With rev-vdW-DF2, we obtain for Pt3SSe5 [P31m, #157] (uniaxial strain ∥ [11-20]: +1.5%, transverse dimensions constant) a calculated band gap Eg of 0.00 eV.
With r²SCAN, we obtain for B1 cadmium sulfide (+2.4% (111) biaxial strain) a strain energy of 9.060 meV/atom and an avg. in-plane stress (+ = tension) of 3.113 GPa.